Compound & System & Theory & Remark & Result \\
\hline
atomic H on H-precovered Ir(211) (9.1 H/nm²) & periodic surface cell of 1.09 square nanometres & rev-vdW-DF2 & this method missed its lab check on clean surfaces & ΔEf (vs. H2(g)) -0.44 eV; change in adsorption energy relative to the clean surface (positive = weaker binding) 0.33 eV \\
interstitial O near the interface of amorphous HfO2 on amorphous In3GaZn2O8 & 1.4 Å into the amorphous HfO2 from interface 2, bonded to 2 Hf + 1 O at charge 0, bonded to 2 Hf + 1 Zn at charge -2, Fermi level at the VBM of amorphous In3GaZn2O8, against O2 molecules & hybrid DFT (HSE06) & one site in one model; not checked against measurements & ΔEf, charge state 0 0.78 eV \\
Cu_Ga near the a-Al2O3/a-InGa3Zn2O8 interface & 0.4 Å into the amorphous InGa3Zn2O8 from interface 1, at a site bonded to 4 O, Fermi level at the VBM of amorphous InGa3Zn2O8, against fcc Cu and α-Ga & DFT (r2SCAN) & one site in one model; not checked against measurements & ΔEf, charge state 0 4.33 eV; ΔEf, charge state -1 5.30 eV \\
a Si vacancy near the interface of HfO2/SiO2 on Si(110) & 2.7 Å into the Si from interface 4, the lower (110) face of Si against SiO2, at a site bonded to 4 Si, Fermi level at the VBM of Si, against Si & HISS & one site in one model; not checked against measurements & ΔEf, charge state -1 4.56 eV; ΔEf, charge state -2 6.06 eV \\
Al(N(CH3)3) adsorbed on Al/Cu-terminated θ-CuAl2(101) & - & rev-vdW-DF2 & this method missed its lab check & reaction energy to form it from solid aluminum and gaseous CH4, NH3 and H2 1.49 eV \\
H interstitial near the interface of fully strained Al0.25Ga0.75As on GaAs(001) & 2.8 Å into the Al0.25Ga0.75As from interface 1, bonded to 1 As + 1 Ga at charge +1, bonded to 1 Al at charge -1, Fermi level at the VBM of GaAs, against H2 molecules & HISS & one site in one model; not checked against measurements & ΔEf, charge state 0 2.06 eV; ΔEf, charge state -1 2.41 eV \\
SiH3SiH2 adsorbed on Si-terminated CoSi2(111) precovered with 2.7 Me-amd per nm² & 1.49 nm² cell, Me-amd: N,N'-dimethylacetamidinate & RPBE//rev-vdW-DF2 & the same calculation in rev-vdW-DF2 missed its lab check on clean surfaces; the layer rearranges into a higher form than its reference, and a lower one may exist; the layer has a lower arrangement that the search missed & formation energy relative to SiH4(g) and H2(g) 0.75 eV \\
interface-adjacent O vacancy for o-Hf0.5Zr0.5O2(100) on a-Al2O3 & 1.9 Å into the amorphous Al2O3 from interface 2, at a site bonded to 3 Al, Fermi level at the VBM of orthorhombic Hf0.5Zr0.5O2, against O2 molecules & DFT (r2SCAN) & one site in one model; not converged with the cell's size; not checked against measurements & ΔEf, charge state +1 4.31 eV; ΔEf, charge state 0 6.69 eV \\
Sn on Ga's site near the interface of amorphous HfO2 on amorphous InGaZnO4 & 6.2 Å into the amorphous InGaZnO4 from interface 1, at a site bonded to 4 O, Fermi level at the VBM of amorphous InGaZnO4, against grey Sn and α-Ga & HISS & one site in one model; a hybrid's energy for a metal is a doubtful reference; not checked against measurements & ΔEf, charge state +1 -1.50 eV \\
V_O near the a-ZrO2/a-SiO2 interface & a-SiO2 side, 5.6 Å from interface 2, site with 2 Si nearest neighbors, Fermi level at the valence band maximum of a-ZrO2, O2 molecule reference & hybrid DFT (HSE06) & one site in one model; includes a wider rearrangement of the stack; not checked against measurements & ΔEf, charge state +1 2.69 eV \\
O interstitial in amorphous In-Zn-O (In:Zn = 1:1) & at a site where it rests at charge 0 as a peroxide ion, with O bonded to Zn at 1.99 Å, In at 2.13 Å, Zn at 2.46 Å, and O bonded to Zn at 1.94 Å, In at 2.42 Å, Fermi level at the conduction band minimum, against ½O2 & hybrid DFT (HSE06) & a learned potential made the glass; not checked against measurements, and a related check on crystals missed; one site in one model & ΔEf (charge 0) 0.93 eV \\
C in place of Si close to the boundary between the SiO2 film and the 4H-SiC(1-100) substrate & 2.1 Å into the 4H-SiC from interface 2, at a site bonded to 4 C, Fermi level at the VBM of 4H-SiC, against graphite and Si & HISS & one site in one model; not checked against measurements & ΔEf, charge state 0 3.75 eV \\